First-principles data

Formula  Symmetry  Case  Functional  Remark  Hole mass (harmonic mean over directions) [m_e]
monoclinic Sn₂GeSe₆  No. 12  two-dimensional crystal, 2-layer  PBE+D3(BJ)  doubtful: the gap is so narrow that the bands may be inverted  0.326